First-principles data

| Formula | Case | Method | Remark | Log10 of the rate constant of crossing the barrier in s⁻¹ (from the adsorbed state, 25 °C) | Log10 of the rate constant of crossing the barrier in s⁻¹ (from the adsorbed state, 250 °C) | Log10 of the rate constant of crossing the barrier in s⁻¹ (from the adsorbed state, 600 °C) |
|---|---|---|---|---|---|---|
| (101) face of α-cristobalite SiO2 carrying 4.9 NH2 per nm² | etch step (*O)3SiF + HF(g) + HF(g) → (*O)2SiF2 + *OH + HF(g) (HF breaking the Si-O back bond, with a second HF as the proton's relay), cell area 1.63 nm² | transition-state theory on RPBE//r2SCAN+rVV10 | r2SCAN+rVV10 missed its lab check on barriers; the products lie above the transition state; the surface is metastable, as it has a lower form | -14.4 | -3.2 | 2.8 |